{"compound": "rock-salt ScSe", "space_group": "Fm-3m", "system": "Rh substituting for Sc, 1 in 16", "method": "TM", "remark": "doubtful: it includes the strain energy of another functional's geometry", "ΔE_sub [eV]": 1.68}